NiCoFe in I4mm by EAM (force field) -> Hill shear modulus 43.27 GPa, VRH Young's modulus 118.6 GPa, second-order elastic constant C<sub>11</sub> 157.6 GPa, second-order elastic constant C<sub>12</sub> 145.3 GPa, second-order elastic constant C<sub>13</sub> 152.0 GPa, second-order elastic constant C<sub>33</sub> 171.7 GPa [experiment: NiCoFe (fcc, Fm-3m): shear modulus = 62.1 GPa, Young's modulus = 162.3 GPa (tensile test)]
VTi<sub>2</sub>ZrSi<sub>8</sub> in Pmm2 by MACE-MPA-0 (machine-learned potential) -> Hill shear modulus 95.41 GPa, VRH Young's modulus 230.6 GPa, Poisson's ratio ν<sub>H</sub> in the Hill approximation 0.209, longitudinal acoustic velocity (polycrystalline average) 7.664 km s⁻¹, speed of sound (shear waves, polycrystal) 4.650 km s⁻¹, Debye temperature from elastic wave velocities 627.3 K
HgCu<sub>2</sub>SiTe<sub>4</sub> in I-4 by PET-MAD-S 1.6 (machine-learned potential) -> Hill shear modulus 21.03 GPa, VRH Young's modulus 55.78 GPa, second-order elastic constant C<sub>11</sub> 70.55 GPa, second-order elastic constant C<sub>12</sub> 44.18 GPa, second-order elastic constant C<sub>13</sub> 45.29 GPa, second-order elastic constant C<sub>33</sub> 69.62 GPa
ordered Ba0.5Ca0.5SnO3 in P4/mmm, no. 123 by PBE -> Hill shear modulus 81.03 GPa, VRH Young's modulus 203.8 GPa, second-order elastic constant C<sub>11</sub> 261.8 GPa, second-order elastic constant C<sub>12</sub> 83.83 GPa, second-order elastic constant C<sub>13</sub> 75.13 GPa
PbCsI<sub>3</sub> in Pm-3m, in the unit cell of CsPbBr<sub>3</sub> by MACE-MPA-0 (machine-learned potential) -> Hill shear modulus 8.48 GPa, VRH Young's modulus 23.34 GPa, second-order elastic constant C<sub>11</sub> 68.24 GPa, second-order elastic constant C<sub>12</sub> 13.04 GPa, second-order elastic constant C<sub>44</sub> 2.74 GPa, Poisson's ratio ν<sub>H</sub> in the Hill approximation 0.376
CrVSe4 in Imma by MACE-MPA-0 (machine-learned potential) -> Hill shear modulus 9.88 GPa, VRH Young's modulus 27.16 GPa
AlGa<sub>2</sub>P<sub>3</sub> in P3m1 by GFN1-xTB (tight binding) -> Hill shear modulus 37.64 GPa, VRH Young's modulus 95.59 GPa, second-order elastic constant C<sub>11</sub> 126.4 GPa, second-order elastic constant C<sub>12</sub> 44.65 GPa, second-order elastic constant C<sub>13</sub> 37.26 GPa, second-order elastic constant C<sub>33</sub> 131.9 GPa
WP in P-6m2 by PET-OMat-S (machine-learned potential) -> Hill shear modulus 145.4 GPa, VRH Young's modulus 360.8 GPa, second-order elastic constant C<sub>11</sub> 362.1 GPa, second-order elastic constant C<sub>12</sub> 122.0 GPa, second-order elastic constant C<sub>13</sub> 155.1 GPa, second-order elastic constant C<sub>33</sub> 542.4 GPa
Ge-I by LDA -> Hill shear modulus 47.33 GPa, VRH Young's modulus 115.0 GPa, second-order elastic constant C<sub>11</sub> 113.6 GPa, second-order elastic constant C<sub>12</sub> 44.05 GPa, second-order elastic constant C<sub>44</sub> 58.16 GPa, Poisson's ratio ν<sub>H</sub> in the Hill approximation 0.215 [experiment: shear modulus = 53.82 GPa (298 K, quasi-isotropic), Young's modulus = 133 GPa (polycrystal, 298 K), C11 = 129 GPa (cubic, single crystal, 298 K), C12 = 48.3 GPa (single crystal, 298 K), C44 = 68 GPa (cubic), Poisson's ratio = 0.28]
BaSrSn6 in Fm-3m by PET-MAD-S 1.6 (machine-learned potential) -> Hill shear modulus 19.16 GPa, VRH Young's modulus 49.72 GPa, second-order elastic constant C<sub>11</sub> 58.79 GPa, second-order elastic constant C<sub>12</sub> 32.04 GPa, second-order elastic constant C<sub>44</sub> 24.37 GPa, Poisson's ratio ν<sub>H</sub> in the Hill approximation 0.298
CsCl-type AuMg by PET-MAD-S 1.6 (machine-learned potential) -> Hill shear modulus 29.06 GPa, VRH Young's modulus 77.34 GPa, second-order elastic constant C<sub>11</sub> 92.19 GPa, second-order elastic constant C<sub>12</sub> 68.06 GPa, second-order elastic constant C<sub>44</sub> 51.61 GPa, Poisson's ratio ν<sub>H</sub> in the Hill approximation 0.331
Mg2Cd2SiGeO8 in Imm2 by MACE-MPA-0 (machine-learned potential) -> Hill shear modulus 67.38 GPa, VRH Young's modulus 176.8 GPa